BEEF-vdW run on Ag-Cu-Sn compound Ag2CuSn (space group Pmmm, no. 47) finished: density of states within about 0.2 eV of the Fermi level = 0.320 states/eV per atom, mean Fermi velocity = 10.90 10⁵ m/s
WC run on Ru-Ir compound RuIr (space group P4/mmm, no. 123) finished: density of states within about 0.2 eV of the Fermi level = 0.888 states/eV per atom, mean Fermi velocity = 7.142 10⁵ m/s